alpha-cristobalite SiO₂ (101) surface carrying 4.9 × 10¹⁴ single silanols/cm², band of the Si-O stretch of OH bonded to Si (mixed with the bend of OH bonded to Si; motion of the slab's own bonds; 4 modes per cell) at the reacting site before the step O-H* + InMe3 → O-InMe2* + CH4, 1.6 nm² cell
functional: r2SCAN+rVV10
remark: such values missed their lab check in r2SCAN+rVV10
harmonic wavenumber of the band's lowest mode: 891 cm-1
harmonic wavenumber of the band's highest mode: 952 cm-1

slab of Si(001) with an otherwise unterminated 2×1 surface, band of the bend of SiH bonded to Ge and two Si (2 modes per cell) at the reacting site before the step H* + H* → H2(g) (at the two atoms of one dimer (Si-H and Ge-H)), 2.4 nm² cell
functional: r2SCAN+rVV10
harmonic wavenumber of the band's lowest mode: 607 cm-1
harmonic wavenumber of the band's highest mode: 627 cm-1